- Bi2CaBa2 (Cmc21): r²SCAN energy of formation -1.16 eV/atom
- Sr2As (I4/mmm): r2SCAN+rVV10 energy of formation -1.06 eV/atom
- hexagonal GaErO3: r2SCANh energy of formation -3.08 eV/atom
- Al8Fe4Th (I4/mmm): r²SCAN energy of formation -0.35 eV/atom
- stannite-type ZnCu2GeS4: HSE06 energy of formation -0.58 eV/atom
- CdO (P63/mmc): HSE06 energy of formation -1.03 eV/atom; vs expt.: CdO (rock-salt): formation enthalpy = -1.33 eV/atom (298 K)
- Ag6IrF12 (R-3): r²SCAN energy of formation -1.38 eV/atom
- otavite (CdCO3): optB86b-vdW energy of formation -1.46 eV/atom; vs expt.: formation enthalpy = -750.6 kJ/mol